Simulation summary

formula  case  theory  remark  barrier for the same area of wall without the defect [eV]
Si substituting for Zn at the 180° domain wall on (21-30) in wurtzite ZnO  an IDB* with a kink every 2½ cells, whose step moves those kinks, charge +2, one defect per 89 Å² of wall  HSE06 on r2SCAN+rVV10 geometries  not checked against measurements  0.486
scandium replacing aluminum paired with oxygen replacing nitrogen at the 180-degree domain wall on (21-30) in wurtzite AlN  an IDB* with a kink every 2½ cells, whose step moves those kinks, charge +1, defect at (0.333, 0.667, 0) and (-0.333, 0.333, 0) of the non-polar parent's cell, one defect per 82 Å² of wall  LDA on r2SCAN+rVV10 geometries  not checked against measurements  0.976